Calculated properties

r2SCAN predicts that the complex formed by Y at the Hf position and H at an interstitial site in monoclinic HfO<sub>2</sub> (spin magnetic moments of 0 and 1 μB in charge states 0 and -1, respectively) (remark: one charge is never the lowest (negative U); one charge would lose its carrier to a band; such values missed their lab check) has a reorganization energy in charge state 0, from the optimized geometry of charge state -1 of 0.83 eV, a S (q = 0, from the q = -1 geometry) of 20, an effective vibrational quantum ħΩ at charge 0 along the generalized coordinate Q between charge states 0 and -1 of 33 meV and an effective vibrational quantum ħΩ at charge -1 along the generalized coordinate Q between charge states 0 and -1 of 24 meV.

HSE06 predicts that C at the O position in sapphire (Al<sub>2</sub>O<sub>3</sub>) (net magnetization 0 μB (q = +6), 1 μB (q = +5), metastable geometry for q = +6) (remark: it has rearranged away from the named sites; one charge is never the lowest (negative U); the same atoms are lower as another defect; an unsure charge correction; such values missed their lab check) has a reorganization energy in charge state +6, from the optimized geometry of charge state +5 of 2.38 eV, a S (q = +6, from the q = +5 geometry) of 34, an effective vibrational quantum ħΩ at charge +6 along the generalized coordinate Q between charge states +6 and +5 of 66 meV, a reorganization energy in charge state +5, from the optimized geometry of charge state +6 of 2.49 eV, a S (q = +5, from the q = +6 geometry) of 32 and an effective vibrational quantum ħΩ at charge +5 along the generalized coordinate Q between charge states +6 and +5 of 75 meV.

HISS gives the complex formed by Sn at a substitutional site and F at an interstitial site in diamond cubic Si (net magnetization 1 μB (q = 0), 0 μB (q = -1), metastable geometry for q = 0) (remark: one charge is never the lowest (negative U); such values missed their lab check) a reorganization energy in charge state 0, from the optimized geometry of charge state -1 of 0.22 eV, a S (q = 0, from the q = -1 geometry) of 8.7, an effective vibrational quantum ħΩ at charge 0 along the generalized coordinate Q between charge states 0 and -1 of 25 meV, a reorganization energy in charge state -1, from the optimized geometry of charge state 0 of 0.25 eV, a S (q = -1, from the q = 0 geometry) of 9.1 and an effective vibrational quantum ħΩ at charge -1 along the generalized coordinate Q between charge states 0 and -1 of 27 meV.

DD-r2SCAN predicts that B on Ga's site next to Li on Ga's site in wurtzite GaN (P63mc) (net spin 1 μB at charge +1 and 0 μB at charge 0, in a metastable form at charge +1) (remark: the same atoms are lower as another defect; from an extrapolated curve; such values missed their lab check) has a reorganization energy in charge state +1, from the optimized geometry of charge state 0 of 0.62 eV and a S (q = +1, from the q = 0 geometry) of 15.